Calculated properties

According to ωB97X-D3(BJ), the gas-phase oxidative addition IrCl(CO)2 + HI → IrHClI(CO)2 has a I-H distance (broken bond, in the product) of 3.14 Å, a I-H Mayer bond order (broken bond, in the product) of 0.05, a Ir-I distance (new bond in the product) of 2.60 Å, a Ir-I Mayer bond order (new bond in the product) of 0.81, a Ir-H distance (new bond in the product) of 1.53 Å and a Ir-H Mayer bond order (new bond in the product) of 0.91.